PBE predicts that Cr3Co3SiAs2 [P-62m] has a total magnetic moment per atom of 0.34 μB per atom.
r2SCAN+rVV10 gives rhombohedral BaBiF6 [R-3, rhombohedral] a total magnetic moment per atom of 0.00 μB per atom.
PBE predicts that cubic KMnMoF6 [F-43m, cubic] has a total magnetic moment per atom of 0.22 μB per atom.
r2SCAN predicts that cubic Ti6PbBi [F4132, cubic] has a total magnetic moment per atom of 0.74 μB per atom.
r2SCAN predicts that orthorhombic Mg2C3 [Pnnm, orthorhombic] has a total magnetic moment per atom of 0.00 μB per atom.
r2SCAN+U gives monoclinic CoMnF6 [C2, monoclinic] a total magnetic moment per atom of 0.00 μB per atom.
r2SCAN+rVV10 gives tetragonal FrLiCl2 [I-4m2, tetragonal] a total magnetic moment per atom of 0.00 μB per atom.
r2SCAN gives LaNiF7 [P21] a total magnetic moment per atom of 0.00 μB per atom.
r2SCAN predicts that orthorhombic LuThNbO6 [Imm2, orthorhombic] has a total magnetic moment per atom of 0.00 μB per atom.
r2SCAN+rVV10 gives orthorhombic Cs3NiO4 [Imm2, orthorhombic] a total magnetic moment per atom of 0.00 μB per atom.
r2SCAN+U gives tetragonal BaCrO3 [P4/mbm, tetragonal] a total magnetic moment per atom of 0.00 μB per atom.
r2SCAN+U predicts that Rb2MgCrF6 [Cmmm] has a total magnetic moment per atom of 0.00 μB per atom.